Computed values

| Formula | Symmetry | Case | Theory | Calculated band-gap energy [eV] |
|---|---|---|---|---|
| Cd6S2SeTe3 | Cm | -1% biaxial strain parallel to (001) | HSE06@PBE | 1.33 |